formula & space group & system & theory & static εr \\
\hline
delafossite YCuO2 & R-3m & +1% strain along the [0001] axis, no transverse cell relaxation & GGA-PBEsol & 11.1 \\